We ran HSE06 on r2SCAN geometries on an O atom (neighbours Ga at 1.90 Å (which has 3 O), In at 2.12 Å (5 O), In at 2.12 Å (5 O); 3.16 Å from the defect) at an O vacancy holding one H (charge -1; as H on metal; the missing O was bonded to 2 In and 1 Ga; nearest metals In at 1.9 Å, In at 2.5 Å, Ga at 3.1 Å, Ga at 3.7 Å and Ga at 3.8 Å) in InGaZnO4 in the amorphous phase (remark: such values missed their lab check; a learned potential made the glass; it may ionize in a larger cell; metals trap two of the electrons, and in HSE06 such forms are almost never as stable as charge +1) and found that its ¹⁷O NMR quadrupolar coupling parameter C_Q is 5.00 MHz and its asymmetry parameter η of the electric field gradient tensor is 0.57.

When adsorbed N2 on Ir(111) with preadsorbed F at 13.6 atoms/nm² (periodic surface cell of 1.03 square nanometres) is calculated with rev-vdW-DF2, the minimum adsorbate–surface N–Ir distance is 1.99 Å and the N–N bond distance in the adsorbate is 1.11 Å.

When the recoil ejection of N from the surface of (0001) face of β-Si3N4 with 6.0 × 10¹⁴ OH/cm² and 6.0 × 10¹⁴ NH/cm² (N bonded to 3 Si atoms of the slab and 1.18 Å lower than the highest atom, initial velocity along the outward normal, 1.50 nm² supercell, T = 0 K) is calculated with r2SCAN, the mean length of its N-Si bonds to the surface (before the kick) is 1.72 Å, the atoms-in-molecules (AIM) charge on the kicked N before the impulse is -2.30 e and the mean partial charge from Bader analysis on the silicon attached to it before momentum transfer is 3.11 e.

When the reaction Si-O + H2O → Si-OH + H-O of one molecule with one Si-O bond in amorphous Si4O5N2 (at one 1.67 Å bond picked for a low product, with the attacked Si bonded to 3 O and 1 N, and the leaving O to 2 Si at an angle of 91° to the bond) is calculated with rev-vdW-DF2 on r2SCAN+rVV10 geometries (remark: barely checked against measurements; a learned potential made the glass; probably about 0.2 eV too low, to judge by coupled cluster on molecules; the highest of 3 saddles), the ETS (vs. free gas + empty glass) is 0.52 eV and the Ea (from the molecule's lowest state next to the bond) is 1.08 eV.

When Se-site-doped 2H-WSe2 (P63/mmc) with an atomic ratio P/(Se + P) of 1.56% (5.0×10²⁰ cm⁻³) (periodically doped layered bulk, dopants neutral, r2SCAN+rVV10 cell kept as before doping) is calculated with r2SCAN on r2SCAN+rVV10 geometries (remark: the same calculation in HSE06 missed its lab check), the Δm*_opt/m*_opt due to SOC (undoped host, rigid bands, same p) is -17 %.

When the gas-phase dissociative ionization e⁻ + SnH2Br2 → SnH2Br⁺ + Br + 2 e⁻ is calculated with ωB97M-V//ωB97X-D3(BJ) (remark: not checked against measurements), the thermochemical reaction threshold ΔE(0 K) is 10.95 eV.

We ran r2SCAN+rVV10 on the reaction H2 → H* + H* (on the surface's metal atoms) on Cu(100), with half a layer of Cl in fourfold hollows (c(2×2)) (1.01 nm² cell) (remark: not checked against measurements) and found that its ΔE_rxn (separated reactants → adsorbed products, surface annealed) is 0.03 eV.

When F atom loss from gaseous SnF2Cl2 to form SnFCl2 is calculated with r2SCAN-D4//ωB97X-D3(BJ) (remark: not checked against measurements), the bond strength (BDE, 0 K) is 4.52 eV.

We ran r2SCAN ΔSCF on a N_O center in MgO [Fm-3m] (charge -1, atom: Mg with 1 N at 2.05 Å and 5 O at 2.14 to 2.15 Å, 2.1 Å from the defect) (remark: such values missed their lab check, which had only other elements; the frozen core may make Mg's shifts 10 to 20% too large) and found that its Mg 2p core-electron binding energy shift (ΔCEBE) relative to the pristine lattice is -1.03 eV, its initial-state contribution to the Mg 2p core-level shift relative to the perfect crystal is -0.92 eV and its screening contribution to the Mg 2p binding-energy shift with respect to the pristine crystal is -0.11 eV.

When an O atom (bonded to 1 Ga and 3 Zn at 1.83 to 2.19 Å) in amorphous InGaZnO_x (In/Ga/Zn molar ratio 2/1/3) (melt-quench model no. 1, without defects) is calculated with LAK on r2SCAN geometries (remark: such values missed their lab check; a learned potential made the glass), the ¹⁷O NMR quadrupolar coupling parameter C_Q is -4.32 MHz.

We ran PBEsol ΔSCF on r2SCAN+rVV10 geometries on a C atom (in C7H11HfN; bonded to 3 H and N; one of 2 alike) of the adsorbed product of the step O-Hf(C5H5)(NMe2)2* + H → O-Hf(C5H5)(NMe2)* + HNMe2 (earlier: HfCp(NMe2)3 binds at O-H and loses NMe2 as HNMe2) on α-cristobalite SiO2(101) with 4.9 single silanols per nm² (coverage 0.61 per nm²) (remark: not checked against measurements; the product may have lower forms) and found that its C 1s core-level shift relative to C bonded to 3 H and one N in gas-phase CpHf(NMe2)3 is -0.32 eV.

When one Xe atom in organosilicate glass (SiCOH) with CH3/Si = 1 (Si22C22O33H66 model) is calculated with r2SCAN on r2SCAN+rVV10 geometries (remark: not checked against measurements; the glass is a bond-switching model), the median lowest-site insertion energy E_ins (5 cells, free-gas reference, negative = bound) is 0.15 eV.

When the gas-phase reaction HfCl4 + HOSiH2OSiH2OH → Hf(OSiH2OSiH2OH)Cl3 + HCl (second reactant: a molecular model of a pair of neighbouring silanols; surface modeled: silica) is calculated with PW6B95-D3(BJ)//ωB97X-D3(BJ) (remark: not checked against measurements; the saddle lies below the separated products; a proton relay through the neighboring OH wasn't searched, and can be far lower; another of the model's groups binds in the highest saddle, which may lie too low), the H(TS) − H(separated reactants) at 298 K on the singlet (S = 0) surface is -63.8 kJ/mol.

When a C atom (in C11H13Hf; bonded to H, 2 C and Hf; one of 8 alike) of reacted HfCp2Me2 (split into C11H13Hf (on Ru) and CH3 (on Ru)) on clean Ru(0001) (adsorbed at a surface density of 0.99 × 10¹⁴ per cm²) is calculated with RPBE ΔSCF on r2SCAN+rVV10 geometries (remark: not checked against measurements; other products may be lower; a charge-transfer final state, so the main line may lie higher), the core-level C 1s binding-energy shift (relative to C bonded to H, 2 C and Hf in gaseous HfCp2Me2, after adding the adsorbate-free surface's work function) is -0.34 eV.

When MnP-type RuP is calculated with optB88-vdW//rev-vdW-DF2 (remark: not checked against measurements; has imaginary modes), the formation free energy at 200 °C with harmonic phonons, referenced to solid Ru and black phosphorus is -0.511 eV/atom, the formation free energy at 300 °C with harmonic phonons, referenced to solid Ru and black phosphorus is -0.513 eV/atom and the formation free energy at 400 °C with harmonic phonons, referenced to solid Ru and black phosphorus is -0.515 eV/atom.

When scandium-doped GaN, hexagonal BN-like polymorph with planarity enforced, 37.5% cation-site doping (fully relaxed Ga30Sc18N48 supercell, one special quasi-random structure) is calculated with HSE06 on r2SCAN+rVV10 geometries (remark: not checked against measurements), the energy difference from the wurtzite phase, E − E_wurtzite is 176.1 meV per formula unit.